inverse spinel SnZn₂O₄ [P4₁22, no. 91], W replacing Sn / HSE06 hybrid DFT / E_ZPL (hole capture, initial charge +1): 2.67 eV / relaxation energy for hole capture in charge state +1: 1.01 eV / average phonon energy for hole capture in charge state +1: 73 meV / lower bound on the HR factor for hole capture at charge +1: 13.9 / crossing-point barrier for nonradiative multiphonon hole capture by the center in charge state +1: 0.68 eV / emission peak energy for radiative hole capture in charge state +1: 1.66 eV
rhombohedral TiBaO₃ [R3m, no. 160], Ta replacing Ba / HSE06 hybrid DFT / E_ZPL (hole capture, initial charge +2): 3.28 eV / relaxation energy for hole capture in charge state +2: 0.80 eV / average phonon energy for hole capture in charge state +2: 86 meV / lower bound on the HR factor for hole capture at charge +2: 9.2 / crossing-point barrier for nonradiative multiphonon hole capture by the center in charge state +2: 1.93 eV / emission peak energy for radiative hole capture in charge state +2: 2.48 eV